Computed values

| compound | symmetry | case | method | result | experimental value |
|---|---|---|---|---|---|
| PbSnF8 | C2/m | - | r2SCAN+rVV10 | crystal density 6.23 g/cm3; E_hull (compound itself excluded from the hull) 23 meV per atom; cohesive energy per atom 3.73 eV per atom | - |
| barium magnesium zinc telluride BaMg₁₆Zn₁₅Te₃₂ | C2 | - | HSEsol | crystal density 4.67 g/cm3 | - |
| PbBO₃ | R3̄ | - | r2SCAN meta-GGA | crystal density 6.88 g/cm3; E_hull (compound itself excluded from the hull) 7 meV per atom; cohesive energy per atom 5.37 eV per atom | - |
| AuAgPt₂IrNi₂ | Cmmm | - | r2SCAN+rVV10 | crystal density 16.81 g/cm3; E_hull (compound itself excluded from the hull) 76 meV per atom; cohesive energy per atom 5.25 eV per atom; total DOS at the Fermi energy 0.66 per eV per atom | - |
| ordered Mg₀.₅Cd₀.₅Se₀.₅S₀.₅ | P3m1 | - | r2SCAN+rVV10 | crystal density 4.05 g/cm3; E_hull (compound itself excluded from the hull) 64 meV per atom; cohesive energy per atom 3.38 eV per atom | - |
| CoVO4 | Cc | - | r2SCAN+U | crystal density 5.16 g/cm3; E_hull (compound itself excluded from the hull) 68 meV per atom | - |
| strontium magnesium antimonide Sr₁₄Mg₂₇Sb₂₈ | P3 | - | r2SCAN meta-GGA | crystal density 4.14 g/cm3; E_hull (compound itself excluded from the hull) 28 meV per atom; cohesive energy per atom 2.98 eV per atom; total DOS at the Fermi energy 0.20 per eV per atom | - |
| FeCo3B4 | Pm | - | r2SCAN meta-GGA | crystal density 7.46 g/cm3; E_hull (compound itself excluded from the hull) 26 meV per atom; cohesive energy per atom 5.71 eV per atom; total DOS at the Fermi energy 0.27 per eV per atom | - |
| In₃AsSe₃ | Pm | - | r2SCAN+rVV10 | crystal density 5.34 g/cm3; E_hull (compound itself excluded from the hull) 18 meV per atom; cohesive energy per atom 3.30 eV per atom | - |
| SmCsP₂S₆ | P2₁ | - | r2SCAN meta-GGA | crystal density 3.30 g/cm3; E_hull (compound itself excluded from the hull) -32 meV per atom | - |
| indium vanadium oxide InV₃O₈ | P1 | - | r2SCAN+U | crystal density 4.41 g/cm3; E_hull (compound itself excluded from the hull) 88 meV per atom | - |
| Ni₇ZnAg₂₃BaF₄₈ | P1̄ | - | r2SCAN+U | crystal density 6.09 g/cm3; E_hull (compound itself excluded from the hull) 29 meV per atom | - |
| Li-Mg-Pt-Ga compound LiMgPtGa | P6₃mc | - | r2SCAN+rVV10 | crystal density 7.47 g/cm3; E_hull (compound itself excluded from the hull) 50 meV per atom; cohesive energy per atom 3.80 eV per atom; total DOS at the Fermi energy 0.44 per eV per atom | - |
| ZrSeS | Imma | - | r2SCAN+rVV10 | crystal density 4.53 g/cm3; E_hull (compound itself excluded from the hull) 11 meV per atom; cohesive energy per atom 5.57 eV per atom | - |
| strontium iridium oxide Sr₃IrO₆ | Ia3̄ | - | r2SCAN+rVV10 | crystal density 5.85 g/cm3; E_hull (compound itself excluded from the hull) 168 meV per atom; cohesive energy per atom 5.25 eV per atom | - |
| copper molybdenum oxide Cu₂Mo₄O₁₃ | P1̄ | - | r2SCAN meta-GGA | crystal density 4.51 g/cm3; E_hull (compound itself excluded from the hull) 21 meV per atom; cohesive energy per atom 5.35 eV per atom | - |
| aluminum fluoride Al₆F₁₉ | P1 | - | r2SCAN meta-GGA | crystal density 3.08 g/cm3; E_hull (compound itself excluded from the hull) 51 meV per atom; cohesive energy per atom 5.18 eV per atom | - |
| K3Li2Ag4Sb3S12 | I-4 | - | r2SCAN+rVV10 | crystal density 3.75 g/cm3; cohesive energy per atom 3.33 eV per atom | - |
| CoRu3 | P63/mmc | - | r2SCAN meta-GGA | crystal density 11.77 g/cm3; E_hull (compound itself excluded from the hull) 128 meV per atom; cohesive energy per atom 5.78 eV per atom; total DOS at the Fermi energy 0.99 per eV per atom | - |
| ordered Hg₀.₅Zn₀.₅F₂ | I4₁/a | spin polarization neglected | r2SCAN meta-GGA | crystal density 7.26 g/cm3; cohesive energy per atom 2.98 eV per atom | - |
| palladium titanium telluride PdTi₅Te₁₀ | Cm | - | r2SCAN meta-GGA | crystal density 6.16 g/cm3; cohesive energy per atom 3.90 eV per atom; total DOS at the Fermi energy 0.351 per eV per atom | - |
| MgLaNaTeO₆ | P2₁ | - | r2SCAN meta-GGA | crystal density 5.60 g/cm3; E_hull (compound itself excluded from the hull) -15 meV per atom; cohesive energy per atom 5.02 eV per atom | - |
| TiNbWPb | P4/nmm | - | r2SCAN meta-GGA | crystal density 10.92 g/cm3; cohesive energy per atom 5.47 eV per atom; total DOS at the Fermi energy 0.714 per eV per atom | - |
| lanthanum aluminum carbide LaAl₃C₃ | P6₃/mmc | - | r2SCAN meta-GGA | crystal density 4.52 g/cm3; E_hull (compound itself excluded from the hull) 49 meV per atom; cohesive energy per atom 5.63 eV per atom; total DOS at the Fermi energy 0.06 per eV per atom | - |
| antifluorite Mg₂Ge | - | - | r2SCAN meta-GGA | crystal density 3.12 g/cm3; cohesive energy per atom 2.79 eV per atom | density 3.08 g/cm³ (antifluorite) |
| Sc2Ga5Te2 | I4/mmm | - | r2SCAN meta-GGA | crystal density 6.04 g/cm3; E_hull (compound itself excluded from the hull) 95 meV per atom; cohesive energy per atom 3.56 eV per atom; total DOS at the Fermi energy 0.35 per eV per atom | - |
| Sc-Pd-Sn compound ScPdSn | F4̄3m | - | r2SCAN meta-GGA | crystal density 6.94 g/cm3; cohesive energy per atom 4.66 eV per atom; total DOS at the Fermi energy 0.911 per eV per atom | - |
| scandium vanadium carbide Sc₂V₂C₃ | C2/m | - | r2SCAN meta-GGA | crystal density 4.38 g/cm3; E_hull (compound itself excluded from the hull) 29 meV per atom; cohesive energy per atom 6.38 eV per atom; total DOS at the Fermi energy 0.43 per eV per atom | - |
| potassium magnesium aluminum iodide K₂₄Mg₃AlI₃₂ | R3m | - | r2SCAN+rVV10 | crystal density 3.18 g/cm3; E_hull (compound itself excluded from the hull) 43 meV per atom; cohesive energy per atom 2.83 eV per atom | - |
| 2H-WSeS | P6₃mc | - | r2SCAN meta-GGA | crystal density 8.05 g/cm3; E_hull (compound itself excluded from the hull) 8 meV per atom; cohesive energy per atom 5.23 eV per atom | - |
| MoGeSi | Cmcm | - | r2SCAN meta-GGA | crystal density 7.67 g/cm3; cohesive energy per atom 4.98 eV per atom; total DOS at the Fermi energy 0.073 per eV per atom | - |
| Y-Pd-Tl compound YPd₅Tl₂ | I4/mmm | - | r2SCAN meta-GGA | crystal density 10.43 g/cm3; E_hull (compound itself excluded from the hull) 129 meV per atom; cohesive energy per atom 4.03 eV per atom; total DOS at the Fermi energy 0.22 per eV per atom | - |